hafnium germanate (space group P4/nbm)
functional: DFT (PBEsol)
remark: doubtful: the cell and its end members may not have kept one structure
alloy formation enthalpy from the Pbcn parent compounds GeO₂ and HfO₂: -9.609 meV per atom